TASK run on an O vacancy with added N near the interface of amorphous SiO2 on amorphous InGaZnO4 (model 2), 1.2 Å into the amorphous InGaZnO4 from interface 1 (remark: one site in one model; a metastable level in HSE06; the glass itself may hold the carrier; the defect moves or rebonds away from this site; a nearby site is lower; a lower state of another sort isn't counted; includes a wider rearrangement of the stack; an unsure charge correction; its depth differs with its charge; the same calculation in HSE06 missed its lab check) finished: E(+4/+3) − EV, with EV of amorphous InGaZnO4 = 2.32 eV
r²SCAN run on N_O + F near the interface of amorphous Al2O3 on amorphous InGaZnO4, 6.5 Å into the amorphous InGaZnO4 from interface 1 (remark: one site in one model; a metastable level in HSE06; the glass itself may hold the carrier; includes a wider rearrangement of the stack; an unsure charge correction; its depth differs with its charge; the same calculation in HSE06 missed its lab check) finished: E(+6/+5) − EV, with EV of amorphous InGaZnO4 = 1.37 eV